Task: estimate the DFT-PBEsol result for ordered Mg0.25Zn0.75F2 (#71).
Answer: formation energy -2.6 eV per atom

Q: What does DFT-r2SCAN give for Ti3Nb3Al2C4 (#156)?
A: The formation energy is -0.8 eV per atom.

Task: estimate the DFT-PBE result for Ti8AlVC3N3 (#156).
Answer: formation energy -1.1 eV per atom

Task: estimate the DFT (LDA) result for Ag2PdSn (#59).
Answer: formation energy -0.2 eV per atom

Q: What does DFT-r2SCAN give for Cs2NaAlH6 (Fm-3m)?
A: The formation energy is -0.3 eV per atom.

Task: estimate the DFT-r2SCAN result for GeBiSbTe4 (#160) (remark: doubtful: it includes the strain energy of another functional's geometry).
Answer: formation energy -0.1 eV per atom

Task: estimate the DFT-PBEsol result for Ca2MgWO6 (P21/c).
Answer: formation energy -2.9 eV per atom

Task: estimate the DFT-PBE result for Mn2Pt2SnSb (#160) (remark: doubtful: it includes the strain energy of another functional's geometry).
Answer: formation energy -0.3 eV per atom

Task: estimate the PET-OMat-S (machine-learned potential) result for MnFe2Co (#65).
Answer: formation energy 0.0 eV per atom

Task: estimate the PET-OMAD-S (machine-learned potential) result for Ta2Nb2C3N (#35).
Answer: formation energy -0.6 eV per atom

Q: What does DFT (LDA) give for ordered PtGe0.5Si0.5 (#31) (remark: doubtful: it includes the strain energy of another functional's geometry)?
A: The formation energy is -0.6 eV per atom.

Task: estimate the PBE+D3(BJ) result for a sheet of Hf2ZrS6 (C2/m) (1 layer).
Answer: formation energy -1.6 eV per atom